Simulation summary

According to r²SCAN + Kubo-Greenwood on PBEsol geometries, Hf randomly substituted for Ru in ruthenium [P63/mmc] (3.1 defects per 100 lattice sites, static lattice, directionally averaged) has a residual electrical resistivity of 13.3 micro-ohm cm and a residual resistivity per unit defect concentration of 4.3 μΩ cm per % of sites.
At the r²SCAN+rVV10 level, a C atom (bonded to 3 H and C; one of 2 alike) of intact adsorbed SiH3(NEt2) on amorphous HfO2 surface at a coverage of 6.7 OH per nm² (adsorbed at a surface density of 0.84 × 10¹⁴ per cm²) (remark: one small patch, and a learned potential made the glass) shows an interatomic distance between bonded C and H atoms of 1.09 Å, a d(C–C) of 1.52 Å and a height relative to the topmost heavy atom of the surface before adsorption of -0.6 Å.
According to HSE06, a Si dangling bond (backed by two Si and one O) near the interface of SiO2 on Si(001) (1.2 Å into the Si from interface 1, total charge +1, reaction: Si-H + H on an anion → bare Si + H2) (remark: one path at one site in one model; the reactants have a lower arrangement; this method missed its lab check) has a forward activation energy of 0.90 eV and a total-energy change from initial to final state of 0.33 eV.
According to RPBE on rescaled r²SCAN geometries, hafnium nitride [Fm-3m] (remark: not checked against measurements) has an area-normalised bulk conductance in the ballistic limit ([10-1] direction, 300 K) of 1.13 ×10¹⁵ S/m².
According to r²SCAN with HSE06 band edges + a polaron self-interaction correction, a K_Hf center in hafnium silicate [I41/amd] (at the chemical-potential limit giving the lowest formation energy, Δμ(K) = -2.91 eV, Δμ(Hf) = -9.21 eV (elemental references)) (remark: not checked against measurements) has a formation energy E_f of the defect with charge -2 for a Fermi level at the top of the valence band of 11.75 eV.
At the HISS level, the Si vacancy near the interface of a SiO2 layer on 4H-SiC(1-100) (1.9 Å inside the 4H-SiC as measured from interface 1, site with 4 bonds to C) (remark: one site in one model; the defect moves or rebonds away from this site; a broken-symmetry spin state; the same calculation in HSE06 missed its lab check) shows a disproportionation energy U_eff for 2 D^q → D^(q+1) + D^(q−1), q = -1 of 0.31 eV.
According to r2SCAN, an Au_Os center in osmium [P63/mmc] (remark: not checked against measurements) has a solution energy of Au relative to bulk Au of 2.23 eV.
According to r²SCAN with half a core hole, an O atom (neighbours Ga at 1.93 Å (which has 5 O), Ga at 2.04 Å (5 O), In at 2.28 Å (6 O), In at 2.32 Å (6 O)) in amorphous In-Ga oxide (In:Ga = 1:2) (defect-free, quenched sample 4, 1 eV broadening, energy scale calibrated to ZnO's measured peak) (remark: such values missed their lab check; a learned potential made the glass) has an oxygen K-edge XAS onset (0.25 Mb cross-section threshold) of 532.16 eV, a center of gravity of the O K-edge absorption from 528 to 548 eV of 538.61 eV, an O K-edge XAS peak position (1st of 3 peaks) of 534.2 eV, an O K-edge NEXAFS peak energy (2nd peak out of 3) of 539.1 eV and an O K-edge photoabsorption peak location (no. 3 of 3) of 545.8 eV.
According to TASK, substitutional tungsten (W_Zn) near the interface in an amorphous Al2O3-on-InGaZn4O7 stack, both layers amorphous (at a depth of 0.0 Å in amorphous Al2O3 from interface 1) (remark: one site in one model; shallow levels aren't counted) has a preferred charge state for a Fermi level at the valence band top of amorphous InGaZn4O7 of 4 e and a charge state of lowest formation energy at the conduction band minimum of amorphous InGaZn4O7 of 2 e.
According to HSE06 ΔSCF on r²SCAN+rVV10 geometries, an O atom (bonded to C, and to In of the surface; accepting an H bond from O) of intact adsorbed hexafluoroacetylacetone (enol) on clean bixbyite In2O3(111) surface (adsorbed at a surface density of 0.56 × 10¹⁴ per cm²) (remark: its lab check passed, but had no case like this) has a binding energy E_b of the oxygen 1s level with respect to the vacuum level of the surface without adsorbates (calibrated to one measured line) of 536.67 eV and a binding energy offset of the oxygen 1s photoemission peak from the substrate's own peak of 1.77 eV.
At the PBEsol on r²SCAN+rVV10 geometries level, (Ga, Ta) co-doped CaTiO3 perovskite (1 Ga and 1 Ta on Ti sites per 8 f.u.) (most stable configuration found, fully relaxed, P1 symmetry, pseudocubic a ≤ b ≤ c) (remark: not checked against measurements) shows an average tantalum Born charge along a of 7.73 e, a mean Born effective charge Z*_bb of Ta of 6.37 e, a ⟨Z*_cc⟩ of Ta of 7.67 e, an average gallium Born charge along a of 4.23 e, a mean Born effective charge Z*_bb of Ga of 4.02 e and a ⟨Z*_cc⟩ of Ga of 4.26 e.
At the HSE06 level, the Fe_Ga-Al_Ga complex in monoclinic gallium oxide (charge +1, spin 2, on the Ga site with 6 O at a mean 2.00 Å and the Ga site with 6 O at a mean 2.00 Å, about C1 symmetry, nucleus: O with 1 Fe at 1.89 Å and 3 Ga at 1.91 to 2.18 Å, 1.89 Å from the atom with the most spin) (remark: the ground state is unsure) shows a principal component of A(¹⁷O) with the smallest absolute value of 3.42 MHz, an intermediate-magnitude principal value of the ¹⁷O hyperfine tensor of -7.03 MHz, a largest-magnitude principal value of the ¹⁷O hyperfine tensor of -7.92 MHz and a core contribution to the ¹⁷O Fermi contact term of -1.98 MHz.